r2SCAN meta-GGA predicts that O interstitial in 5:1:3 (In:Ga:Zn) amorphous In-Ga-Zn oxide (charge -1, with O bonded to Ga at 2.06 Å, Zn at 2.10 Å, In at 2.17 Å) (remark: a learned potential made the glass) has a Bader charge on that O atom of -0.97 e. detailed balance with unit sticking on r2SCAN+rVV10//rev-vdW-DF2 gives HMe-amd adsorbed on Ni(111) (HMe-amd: N,N'-dimethylacetamidine) (remark: the same calculation in rev-vdW-DF2 missed its lab check on binding energies) a log10 k_des (s⁻¹) at 200 °C of 0.5, a log10 k_des (s⁻¹) at 300 °C of 3.8 and a log10 k_des (s⁻¹) at 400 °C of 6.2. rev-vdW-DF2 gives the reaction RhCp(CO)2(g) + 17/14 Al(CH3)3(g) + 1/2 H2(g) → RhAl(s) + 3/14 Al(CH3)2Cp(g) + CpH(g) + 2 CO(g) + 15/7 CH4(g) (remark: this method missed its lab check, putting depositions too far uphill) an electronic reaction energy ΔEr of -1.72 eV, a Gibbs free energy change at 200 °C for gaseous reactants and products each at 1 bar of -3.06 eV, a Gibbs free energy change at 300 °C for gaseous reactants and products each at 1 bar of -3.33 eV and a Gibbs free energy change at 400 °C for gaseous reactants and products each at 1 bar of -3.60 eV. ωB97M-V/SMD//B3LYP-D4 gives the Al(OH)2(H2O)-NHAl(OH)2(H2O) + 2 HF reaction (aqueous, Al-N cleavage, AlN cluster model) (reactants plus 3 explicit H2O, preformed etchant complex conc. 1 M, incoming group attaches to the metal first) (remark: this method missed its lab check; no saddle was found, so a constrained structure stands in for it; includes the metal's uptake of water; the metal may hold too few waters; forms with a further bridge, which can be much lower, were left out) a Gibbs free energy of TS3 (Al-N bond cleavage) relative to the separated reactants at 25 °C of -42.8 kJ mol⁻¹.